crystal; space group; case; theory; fractional four-phonon contribution to the inverse lifetime of heat-carrying phonons at 300 K from Boltzmann transport theory at the r2SCAN level [%]; r2SCAN BTE mean free path Λ_50 at 50% thermal conductivity accumulation at 300 K [nm]
MnGe7O16; Cmmm; temperature: 300; r²SCAN; 2.7; 87.6